Computed values

crystal, space group, case, method, remark, surface energy [J/m2]
LaPtGa3, I4mm, "(100) surface, 4.3 Å film", r2SCAN, -, 1.22
F3 H1 Mg1 Rb2, No. 71, "(100) face, 10.1 Å thick layer", HSE06, -, 0.34
Cs4 O4 Rh1, No. 12, "(010) face, 6.6 Å thick layer", PBEsol, -, 0.33
CaIn2Bi2, P63/mmc, "(10-10) surface, 8.0 Å film", HISS, doubtful: it includes the strain energy of another functional's geometry, 0.72